First-principles data

| Compound | Case | Method | Remark | Tensile (+) or compressive (−) surface stress along the cell's 7.14 Å axis [N/m] | Surface stress in the in-plane direction orthogonal to the 7.14 Å edge of the surface cell (positive values tensile) [N/m] | Magnitude of the shear component of the surface stress along the 7.14 Å axis [N/m] |
|---|---|---|---|---|---|---|
| free-standing Hf0.5Zr0.5O2 slab (parent phase: polar orthorhombic Pca21, orientation: (111), cation layers: 5) | polar axis c, Hf and Zr in alternate planes, with 1 × (O replaced by N on the positive face and O replaced by F on the negative face) per 45 Å² cell | r2SCAN+rVV10 | not checked against measurements | 3.84 | 3.37 | 0.37 |